Computed values

We ran DFT-LDA on zinc at the gallium position in Al₃GaN₄ (Cc, no. 9) (1-in-4 replacement) (remark: doubtful: the moment doesn't fit the electron count, so bands are partly filled on this k-mesh) and found that its cell spin magnetic moment is 0.594 μ_B and its max. atomic spin moment ms is 0.160 μ_B. When a neutral vacant aluminum site (site 1 of 4) in Al₄As₃Ga₂P₃ (Pm, no. 6) (cell size N_atoms = 24) is calculated with DFT (PBEsol) (remark: doubtful), the cell spin magnetic moment is 0.057 μ_B and the max. atomic spin moment ms is 0.009 μ_B.